Computed values

## PtAu (space group R-3m)
GGA-PBE results
formation energy: 0.03 eV per atom

## PtNiGe (space group Pmmn)
MACE-MPA-0 (machine-learned potential) results
formation energy: -0.28 eV per atom

## Co5AgPd (space group P2_1/m)
GGA-PBE results
formation energy: 0.19 eV per atom

## Ga4As3P (space group P-43m)
GGA-PBE results
formation energy: -0.36 eV per atom

## CuSn3O4 (space group Pmm2), nanosheet, 1 layer thick
MACE-MPA-0 (machine-learned potential) results
remark: doubtful: it includes the strain energy of another functional's geometry
formation energy: -1.17 eV per atom

## Ga3AlS6 (space group R3)
GGA-PBEsol results
formation energy: -0.70 eV per atom

## Mg2Zn3Te5 (space group Imm2)
GGA-PBEsol results
formation energy: -0.55 eV per atom

## Cs2Ge2Cl3Br3 (space group Cm)
LDA results
formation energy: -1.48 eV per atom